Computed values

Formula, Symmetry, observed, Functional, Energy of formation [eV per atom]
tarapacaite (K2CrO4), -, formation enthalpy -1403.7 kJ/mol (298 K), r2SCAN, -2.13
SrTa2O6, Pnma, -, r2SCAN, -3.30